crystal & symmetry & method & result \\
\hline
Fe9Nb2Zr & R-3m & r2SCAN meta-GGA & nearest-neighbour Fe–Fe distance 2.40 Å; shortest Nb–Fe distance 2.80 Å; shortest Zr–Fe distance 2.82 Å \\
MnBPO4(OH)2 & P3221 & r2SCAN+U & shortest H–O distance 0.97 Å; shortest B–O distance 1.45 Å; shortest P–O distance 1.52 Å; shortest Mn–O distance 2.15 Å \\
Al5Y4Si6 & Cmc21 & r2SCAN meta-GGA & shortest Al–Si distance 2.41 Å; nearest-neighbour Si–Si distance 2.51 Å; shortest Y–Si distance 2.90 Å; shortest Y–Al distance 2.99 Å \\
TiRhIrGe & I-4m2 & r2SCAN meta-GGA & shortest Rh–Ge distance 2.68 Å; shortest Ti–Ir distance 2.68 Å; shortest Ti–Rh distance 2.68 Å \\
Ca2PN3 & Cmce & r2SCAN meta-GGA & shortest P–N distance 1.62 Å; shortest Ca–N distance 2.42 Å \\
OsFr2F6 & P-3m1 & r2SCAN meta-GGA & shortest Os–F distance 1.95 Å; shortest Fr–F distance 3.23 Å \\
Ga2In5 & P-1 & r2SCAN meta-GGA & nearest-neighbour Ga–Ga distance 2.60 Å; shortest In–Ga distance 2.87 Å; nearest-neighbour In–In distance 3.15 Å \\
Y2SiB3 & Fmmm & r2SCAN meta-GGA & nearest-neighbour B–B distance 1.82 Å; shortest Si–B distance 2.12 Å; shortest Y–B distance 2.70 Å; shortest Y–Si distance 2.83 Å \\
Fe2Ge & P-3m1 & r2SCAN meta-GGA & shortest Fe–Ge distance 2.41 Å; nearest-neighbour Fe–Fe distance 2.53 Å \\
C15H13N3O2 & Pc & r2SCAN+rVV10 & shortest H–N distance 1.03 Å; shortest C–H distance 1.08 Å; shortest O–N distance 1.24 Å; shortest C–N distance 1.30 Å; nearest-neighbour C–C distance 1.35 Å \\
AcRb2F6 & Immm & r2SCAN meta-GGA & shortest Ac–F distance 2.40 Å; shortest Rb–F distance 2.83 Å \\
Co3ZrB2 & R-3m & r2SCAN meta-GGA & shortest Co–B distance 2.02 Å; shortest Zr–B distance 2.63 Å; shortest Zr–Co distance 2.72 Å \\
ordered ScIn0.2Al0.8 & P4/mmm & r2SCAN meta-GGA & shortest Sc–Al distance 2.92 Å; shortest Sc–In distance 3.06 Å \\
Sn4NiCa & Cmcm & r2SCAN meta-GGA & shortest Ni–Sn distance 2.57 Å; nearest-neighbour Sn–Sn distance 3.08 Å; shortest Ca–Sn distance 3.19 Å \\
InScCa2O & P4/mmm & r2SCAN meta-GGA & shortest Sc–O distance 2.29 Å; shortest Ca–O distance 2.38 Å; shortest Ca–In distance 3.30 Å \\
OsNpCsO6 & Imma & r2SCAN meta-GGA & shortest Os–O distance 1.88 Å; shortest Np–O distance 2.05 Å; shortest Cs–O distance 3.31 Å \\
AgPt14Sb & Cmmm & r2SCAN meta-GGA & nearest-neighbour Pt–Pt distance 2.72 Å; shortest Ag–Sb distance 2.75 Å \\
In3CuPd2 & P4/mmm & r2SCAN meta-GGA & shortest Cu–In distance 2.80 Å; shortest Pd–In distance 2.82 Å \\
GaCu & P6/mmm & r2SCAN meta-GGA & nearest-neighbour Cu–Cu distance 2.50 Å; shortest Cu–Ga distance 2.50 Å \\
KAuThTe3 & Cmcm & r2SCAN+rVV10 & shortest Au–Te distance 2.77 Å; shortest Th–Te distance 3.13 Å; shortest K–Te distance 3.52 Å \\
C12H18Au2CuN6 & P21 & r2SCAN+rVV10 & shortest N–H distance 1.02 Å; shortest C–H distance 1.09 Å; shortest C–N distance 1.16 Å; shortest Cu–N distance 1.96 Å; shortest Au–C distance 1.97 Å \\
Ni9YCa2 & R-3m & r2SCAN meta-GGA & nearest-neighbour Ni–Ni distance 2.39 Å; shortest Y–Ni distance 2.84 Å; shortest Ca–Ni distance 2.87 Å \\
C12H10Cl2Cu2N2 & P21/c & r2SCAN+rVV10 & shortest H–C distance 1.08 Å; nearest-neighbour C–C distance 1.35 Å; shortest N–C distance 1.35 Å; shortest N–Cu distance 1.95 Å; shortest Cu–Cl distance 2.30 Å \\
RhNi3Ti3 & P63/m & r2SCAN meta-GGA & shortest Ti–Ni distance 2.40 Å; shortest Ti–Rh distance 2.72 Å \\
IrAgF5 & C2/c & r2SCAN meta-GGA & shortest Ir–F distance 1.91 Å; shortest Ag–F distance 2.31 Å \\
InAgMg14 & P4/mmm & r2SCAN meta-GGA & shortest Mg–Ag distance 3.03 Å; nearest-neighbour Mg–Mg distance 3.06 Å; shortest Mg–In distance 3.09 Å \\
Y4HfP5 & I4/mmm & r2SCAN meta-GGA & shortest Hf–P distance 2.64 Å; shortest Y–P distance 2.75 Å \\
HoB12H12 & C2/c & r2SCAN meta-GGA & shortest B–H distance 1.19 Å; shortest Ho–H distance 2.23 Å \\
Bi2In3Ba & C2/m & r2SCAN+rVV10 & shortest In–Bi distance 3.01 Å; nearest-neighbour In–In distance 3.12 Å; shortest Ba–In distance 3.67 Å \\
BaAg2SiF8 & P2/m & r2SCAN meta-GGA & shortest Si–F distance 1.69 Å; shortest Ag–F distance 2.36 Å; shortest Ba–F distance 2.64 Å \\
Al2CuFe & P4/mmm & r2SCAN meta-GGA & shortest Fe–Al distance 2.47 Å; shortest Cu–Al distance 2.58 Å \\
SiS2 & C2 & r2SCAN+rVV10 & shortest Si–S distance 2.12 Å \\